Simulation summary

Q: What does DFT (PBEsol) give for TlLa5Se4 in #87?
A: The DOS near EF (about ±0.2 eV) is 0.488 states/eV per atom.

Q: What does DFT (PBEsol) give for BiEu2Sb2 in #71 (+2% strain applied along the [010] axis)?
A: The DOS near EF (about ±0.2 eV) is 2.064 states/eV per atom, the electron spin polarization in an energy window around EF is 84.39 %, the largest atomic spin magnetic moment is 6.514 Bohr magnetons, the elastic strain energy is 2.311 meV per atom and the uniaxial stress (+ tensile, − compressive) is 1.281 GPa.